Compound, Space group, System, Functional, Remark, Result
layered-hexagonal Al0.67Sc0.33N (constrained flat) with O at a 12.5% anion-site fraction and cation vacancies at a 4.17% cation-site fraction for charge balance, -, "stress-free, one quasi-random Al30Sc16N42O6 cell", r2SCAN+rVV10, -, mean Bader charge of Al 2.52 e; mean Bader charge of Sc 1.90 e; mean Bader charge of N -2.30 e; mean Bader charge of O -1.56 e
clean (110) surface of tungsten, -, "Si2Cl6 adsorbed on a full inhibitor layer of (dimethylamino)trimethylsilane (bound by SiMe3(NMe2) → SiC5H14N* + ½ H2; 2.0 per nm²), 1.48 nm² cell, gas at 10 Pa", transition-state theory on optB88-vdW//r2SCAN+rVV10, not checked against measurements; it binds more strongly between the inhibitors; with estimated vibrations, "log10 of the equilibrium fractional coverage by the intact molecule, ignoring reactions (400 °C) -8.8"
SnF4 (001) surface, -, "reaction Sn* + 4 F* + 2 pyridine(g) → Sn vacancy + SnF4(py)2(g) (py = pyridine) at a top Sn atom (originally bonded to 6 F), 1.65 nm² cell", HSE06-D3(BJ)//r2SCAN+rVV10, not checked against measurements, overall reaction energy per atom removed 1.52 eV
the aqueous reaction SiF(SiH3)3 + H2O2 → SiF(SiH3)2(OSiH3) + H2O, -, "undissociated molecules at 1 mol/L in pure water, no explicit solvent", DLPNO-CCSD(T)/CBS//B3LYP-D4 plus ωB97M-V/SMD solvation, checked against only a few measurements, Gibbs energy of reaction at 25 °C -526.7 kJ/mol
α-cristobalite SiO2(101) surface with 4.9 single silanol groups per nm², -, "Al atom (in C2H6AlO3; bonded to 2 C, and to 2 O of the surface) of the adsorbed product of the step O-AlMe2* + O3 → O-AlMe(CH2-OOOH)* (earlier: AlMe3 monomer binds at O-H and loses Me as CH4), coverage 0.61 per nm²", PBEsol ΔSCF on r2SCAN+rVV10 geometries, "its lab check passed, but had no case like this; its calibration, in a metal, may not carry over; the product may have lower forms", "core-level Al 2p3/2 binding energy (from the vacuum level of the adsorbate-free surface, calibrated to one measured line) 79.33 eV"
non-crystalline In–Ga–Zn oxide with [In]:[Ga]:[Zn] = 3:1:1, -, "O atom (bonded to 2 In, 1 Ga and 1 Zn; 2.85 Å from the defect) (the lower in coupling of 2 such) at an O vacancy holding one H (charge -1; as H on metal; the missing O was bonded to 3 In; nearest metals In at 1.8 Å, In at 1.9 Å, In at 2.1 Å, Ga at 3.5 Å and In at 3.7 Å)", r2SCAN meta-GGA, "such values missed their lab check; a learned potential made the glass; it may ionize in a larger cell; metals trap two of the electrons, and in HSE06 such forms are almost never as stable as charge +1", quadrupole coupling C_Q of ¹⁷O -2.19 MHz; field-gradient asymmetry η 0.87
reaction CaCl(g) → Ca(g) + Cl(g), -, -, r2SCAN-D4//ωB97X-D3(BJ), not checked against measurements, bond dissociation energy at 0 K 4.58 eV
SiF3CH3 on Si-terminated hexagonal MoSi2(10-11), -, -, rev-vdW-DF2, -, C-H bond length within the adsorbate 1.10 Å; C-Si bond length within the adsorbate 1.83 Å; longest Si-F bond length within the adsorbate 1.60 Å
gaseous Ru(O)H2⁻, -, "doublet, anion of: dihydridooxoruthenium", ωB97X-D3(BJ), -, zero-point energy 0.385 eV
monoclinic HfO2, -, "substitutional P impurity at the O site, charge 0, spin 1/2, on the O site with 3 Hf at a mean 2.08 Å, about C1 symmetry, nucleus: P with 4 Hf at 2.42 to 2.78 Å and 3 O at 2.59 to 2.76 Å, part of the defect and with the most spin", r2SCAN on HSE06 geometries, this charge is never the stable one; the isotropic part lacks core polarization, isotropic ³¹P hyperfine coupling a 205 MHz; axial ³¹P hyperfine coupling b (A∥ = a + 2b) 237 MHz
reaction SiHClBrI(g) + e⁻ → SiHBrI(g) + Cl⁻(g), -, -, CCSD(T)//ωB97X-D3(BJ), not checked against measurements, thermochemical threshold energy at 0 K 1.00 eV
gaseous GeCl3Br⁺, -, "doublet, cation of: bromotrichlorogermane", ωB97X-D3(BJ), -, zero-point energy 0.145 eV; lowest harmonic wavenumber 90 cm-1; highest harmonic wavenumber 544 cm-1
theta-TaN, P-6m2, substitutional S impurity at the N site, DFT (PBEsol), not checked against measurements, lowest principal value of the elastic dipole (positive if it expands the crystal) 18.9 eV; middle principal value of the elastic dipole (positive if it expands the crystal) 18.9 eV; highest principal value of the elastic dipole (positive if it expands the crystal) 20.4 eV
amorphous In-Zn-O with In:Zn = 1:3, -, "O atom (of a hydroxyl; neighbours Zn at 1.98 Å (which has 4 O), Zn at 2.09 Å (4 O), Zn at 2.13 Å (5 O); H at 1.026 Å; 1.03 Å from the defect) at interstitial H (charge +1; as a hydroxyl; nearest metals Zn at 2.3 Å, Zn at 2.3 Å, Zn at 2.5 Å, Zn at 2.5 Å and In at 2.6 Å), 1 eV broadening, energy scale calibrated to ZnO's measured peak", r2SCAN with a full core hole, such values missed their lab check; a learned potential made the glass, onset of the O K-edge absorption (where the cross-section reaches 0.25 Mb) 533.46 eV; centroid of the O K-edge absorption (over 528 to 548 eV) 539.35 eV; peak energy of the O K-edge absorption (the only peak) 539.6 eV
"Ce-doped antipolar orthorhombic HfO2 (Pbca, 12.5% cation substitution, dopants filling neighboring cation planes one after another, planes normal to the polar-phase b axis)", -, "stress-free, Hf28Ce4O64 cell", HSE06 on r2SCAN+rVV10 geometries, not checked against measurements, calculated band gap (counting any defect levels) 4.04 eV
perovskite SrTiO3 with 1 Mg for Ti and 2 Nb for Ti in 4 formula units, -, "lowest arrangement found, stress-free, space group P1, pseudocubic axes a ≤ b ≤ c, single domain at 0 K and fixed strain", DFT (PBEsol), "the same calculation in r2SCAN+rVV10 missed its lab check; a very soft mode makes the permittivity uncertain along one axis; functionals disagree on how polar it is; the cell is polar, so this may be a frozen ferroelectric's response; omits the quantum motion that keeps real SrTiO3 non-polar", mean static permittivity 205; static permittivity along a 477; static permittivity along b 78.3; static permittivity along c 59.2
gas-phase dissociative ionization e⁻ + SnHEt → SnEt + H⁺ + 2 e⁻, -, -, CCSD(T)//ωB97X-D3(BJ), not checked against measurements, thermochemical threshold energy at 0 K 16.21 eV
gas-phase EI fragmentation MoCl4I + e⁻ → [MoCl4]⁺ + I + 2e⁻, -, -, ωB97M-V//ωB97X-D3(BJ), not checked against measurements, thermochemical threshold energy at 0 K 9.32 eV
am-InGaZnO4, -, "Ga atom (neighbours O at 1.84, 1.85, 1.86 and 1.88 Å; nearest metal Zn at 3.12 Å; 4.6 Å from the defect) at an O vacancy (charge +1; the missing O was bonded to 1 In and 3 Zn; nearest metals Zn at 1.9 Å, Zn at 2.0 Å, In at 2.2 Å, Zn at 2.4 Å and Ga at 3.4 Å)", r2SCAN meta-GGA, not checked against measurements; a learned potential made the glass; it may ionize in a larger cell; this method's Ga and In couplings were 30 to 70% too small in two measured radicals; the isotropic part lacks core polarization; this form is never the stable one in HSE06, isotropic ⁶⁹Ga hyperfine coupling 139 MHz; principal ⁶⁹Ga hyperfine value (smallest in size) 136 MHz; principal ⁶⁹Ga hyperfine value (middle in size) 137 MHz; principal ⁶⁹Ga hyperfine value (largest in size) 144 MHz
near-interface C dangling bond with three Si neighbours in SiO2 on the polar 4H-SiC surfaces, -, "0.8 Å into the 4H-SiC from interface 2, the C face, (000-1), of 4H-SiC against SiO2, total charge +1, reaction: among the atoms of C-H + H in a bond of the channel, a step that breaks C-H and Si-H and forms C-H and C-Si", r2SCAN + transition-state theory with a kT/h prefactor, one path at one site in one model; a more direct path may be much lower; the products have a lower arrangement; the same calculation in HSE06 missed its lab check, log10 of the zero-point-corrected reverse rate per second (at 125 °C) 3.4; log10 of the zero-point-corrected reverse rate per second (at 400 °C) 7.5
gas-phase reaction Mo(NtBu)2(NH2)2 → Mo(NtBu)2(NH2) + NH2, -, -, ωB97M-V//PBE0-D3(BJ), not checked against measurements, bond dissociation enthalpy at 298 K 347.5 kJ/mol; Gibbs energy of reaction at 298 K and 1 bar 297 kJ/mol; Gibbs energy of reaction at 500 K and 1 bar 263 kJ/mol; Gibbs energy of reaction at 700 K and 1 bar 229 kJ/mol
non-crystalline In–Ga–Zn oxide with [In]:[Ga]:[Zn] = 5:1:6, -, "O atom (bonded to 1 In and 3 Zn; 3.08 Å from the defect) at an O vacancy holding one H (charge +1; as H on metal; the missing O was bonded to 1 In, 1 Ga and 2 Zn; nearest metals Ga at 1.8 Å, Zn at 2.0 Å, In at 2.1 Å, Zn at 2.7 Å and Zn at 3.0 Å)", HSE06 on r2SCAN geometries, such values missed their lab check; a learned potential made the glass, quadrupole coupling C_Q of ¹⁷O 4.16 MHz
gaseous HfCl3(StBu)⁻, -, "doublet, anion of: (tert-butanethiolato)trichlorohafnium", ωB97X-D3(BJ), -, largest Cl-Hf-S angle 123 degrees
Mo(110) surface with a 1/2 ML (2×1) oxygen overlayer in threefold sites, -, "Hf atom (in Cl3Hf; bonded to 3 Cl, and to 2 O and Mo of the surface) of the adsorbed product of the step HfCl4 → HfCl3* + Cl*, coverage 0.89 per nm²", r2SCAN ΔSCF on r2SCAN+rVV10 geometries, not checked against measurements; the product may have lower forms; less sure for a transition metal in a compound, "core-level Hf 4f7/2 binding-energy shift (relative to Hf bonded to 4 Cl in gaseous HfCl4, after adding the adsorbate-free surface's work function) -2.86 eV; initial-state part of the Hf 4f7/2 shift (relative to Hf bonded to 4 Cl in gaseous HfCl4, after adding the adsorbate-free surface's work function) -0.34 eV; final-state (screening) part of the Hf 4f7/2 shift (relative to Hf bonded to 4 Cl in gaseous HfCl4, after adding the adsorbate-free surface's work function) -2.52 eV"